Computed values

Within DD-RSH-CAM, aluminum on the titanium site in HfTiO4 (hafnium titanate) (P-1, triclinic) is found to have a (+/0) CTL above the VBM of 1.66 eV, a (+/0) CTL below the CBM of 4.40 eV, a (0/−) CTL above the VBM of 1.95 eV and a (0/−) CTL below the CBM of 4.11 eV. Sm on Mo's site in Al2MoO6 (P42/mnm) was studied in hybrid DFT (HSE06) (remark: 4f levels left out), where its (2−/3−) CTL above the VBM equals 0.94 eV and its (2−/3−) CTL below the CBM equals 1.27 eV. Within r2SCAN with HSE06 band edges, nitrogen on the sulfur site in antifluorite sodium sulfide (Fm-3m, cubic) is found to have a (2+/+) CTL above the VBM of 0.65 eV, a (2+/+) CTL below the CBM of 2.88 eV, a (+/0) CTL above the VBM of 1.09 eV, a (+/0) CTL below the CBM of 2.44 eV, a (0/−) CTL above the VBM of 2.69 eV and a (0/−) CTL below the CBM of 0.84 eV. Within r2SCAN with HSE06 band edges, O on F's site in CaIn2F8 (C2/m) (site 8j at 0.14 0.19 0.32) (remark: further charges may be stable) is found to have a (3+/2+) CTL above the VBM of 1.06 eV, a (3+/2+) CTL below the CBM of 5.84 eV, a (2+/+) CTL above the VBM of 1.41 eV, a (2+/+) CTL below the CBM of 5.49 eV, a (+/0) CTL above the VBM of 1.92 eV and a (+/0) CTL below the CBM of 4.98 eV. A sulfur antisite on the germanium site in Ge2SiS4 (P2_1/c, monoclinic) (Wyckoff 4e, x = 0.03, y = 0.17, z = 0.28) was studied in hybrid DFT (HSE06), where its (2+/0) CTL above the VBM equals 0.47 eV, its (2+/0) CTL below the CBM equals 2.58 eV, its (0/2−) CTL above the VBM equals 1.54 eV and its (0/2−) CTL below the CBM equals 1.50 eV. Within hybrid DFT (HSE06), a native molybdenum interstitial in alpha-molybdenum trioxide (Pnma, orthorhombic) is found to have a (6+/5+) CTL above the VBM of 1.38 eV, a (6+/5+) CTL below the CBM of 2.17 eV, a (+/0) CTL above the VBM of 2.90 eV and a (+/0) CTL below the CBM of 0.64 eV. Within hybrid DFT (HSE06), nitrogen on the oxygen site in Hf3GeO8 (P-43m, cubic) (Wyckoff 4e, x = 0.2, y = 0.2, z = 0.2) is found to have a (3+/2+) CTL above the VBM of 0.94 eV, a (3+/2+) CTL below the CBM of 5.16 eV, a (2+/+) CTL above the VBM of 1.51 eV, a (2+/+) CTL below the CBM of 4.59 eV, a (+/−) CTL above the VBM of 1.82 eV and a (+/−) CTL below the CBM of 4.28 eV. Within r2SCAN+rVV10 with HSE06 band edges, lanthanum on the mercury site in MgHgCd2S4 (I-42m, tetragonal) is found to have a (+/0) CTL above the VBM of 2.19 eV and a (+/0) CTL below the CBM of 0.03 eV. Within r2SCAN with HSE06 band edges, Al on Zn's site in spinel ZnGa2O4 (Fd-3m) is found to have a (+/0) CTL above the VBM of 4.37 eV and a (+/0) CTL below the CBM of 0.03 eV. Scandium on the magnesium site in Rb4Mg3H10 (Cmce, orthorhombic) (Wyck. 8f, x/a = 0, y/b = 0.12, z/c = 0.84) was studied in r2SCAN with HSE06 band edges, where its (+/0) CTL above the VBM equals 2.86 eV, its (+/0) CTL below the CBM equals 1.60 eV, its (0/−) CTL above the VBM equals 4.19 eV and its (0/−) CTL below the CBM equals 0.28 eV. Within r2SCAN with HSE06 band edges, a native strontium interstitial in Sr3WO6 (tristrontium tungstate) (R-3, rhombohedral) (remark: further charges may be stable) is found to have a (2+/+) CTL above the VBM of 3.42 eV and a (2+/+) CTL below the CBM of 1.32 eV. Within r2SCAN with HSE06 band edges, carbon on the oxygen site in α-La2W2O9 (Wyck. 2i, x/a = 0.49, y/b = 0.15, z/c = 0.72) (remark: further charges may be stable) is found to have a (4+/2+) CTL above the VBM of 2.75 eV, a (4+/2+) CTL below the CBM of 1.74 eV, a (2+/0) CTL above the VBM of 3.02 eV, a (2+/0) CTL below the CBM of 1.47 eV, a (0/2−) CTL above the VBM of 3.30 eV and a (0/2−) CTL below the CBM of 1.19 eV.